## MgCrF₆ (R-3), Fe atom occupying a Cr lattice site (Fe_Cr), substituted fraction x = 1/4
r2SCAN results
remark: doubtful
substitutional energy: 3.1 eV

## ZrNiSi (Imm2), Nb substituting for Zr (site 1 of 2), 1 in 8
r2SCAN+rVV10 results
remark: doubtful: it includes the strain energy of another functional's geometry
substitutional energy: 0.7 eV

## Ir₅Sn₇ (I4mm), Bi atom occupying a Sn lattice site (Bi_Sn) (site 1 of 3), substituted fraction x = 1/21
PBEsol results
substitutional energy: 0.7 eV

## YCuO3 (Pnma), Ba substituting for Y, 1 in 8
r2SCAN results
substitutional energy: 5.2 eV

## CdZn4O5 (I-4), N substituting for O (next to 1 Cd and 3 Zn), 1 in 15
SevenNet-0 (machine-learned potential) results
substitutional energy: 4.3 eV

## In₃Ga₅P₂As₆ (P1), Be atom occupying a Ga lattice site (Be_Ga) (site 1 of 5), substituted fraction x = 1/10
HSE06 results
remark: doubtful: it includes the strain energy of another functional's geometry
substitutional energy: 1.1 eV

## calcium metagermanate perovskite (Pnma), Sn atom occupying a Ge lattice site (Sn_Ge), substituted fraction x = 1/8
mBEEF results
remark: doubtful: it includes the strain energy of another functional's geometry
substitutional energy: 0.2 eV

## Sr2MgPt2Sn3 (Cm), Bi substituting for Sn (site 3 of 3), 1 in 12
r2SCAN+D3(BJ) results
substitutional energy: 0.5 eV

## Mg₃Cd₃SSe₅ (Cm), Li atom occupying a Mg lattice site (Li_Mg) (site 2 of 3), substituted fraction x = 1/9
MS2 results
remark: doubtful: it includes the strain energy of another functional's geometry
substitutional energy: 1.7 eV

## zinc silicate phase II, H atom occupying an O lattice site (H_O), substituted fraction x = 1/16
MACE-MPA-0+D3(BJ) (machine-learned potential) results
substitutional energy: 4.8 eV

## CaPt₃B (P-6m2), N atom occupying a B lattice site (N_B), substituted fraction x = 1/6
LDA results
remark: doubtful: it includes the strain energy of another functional's geometry
substitutional energy: 4.0 eV

## Li3LaNb4O12 (Im-3), Zr substituting for Nb, 1 in 8
BEEF-vdW results
remark: doubtful: it includes the strain energy of another functional's geometry
substitutional energy: -2.2 eV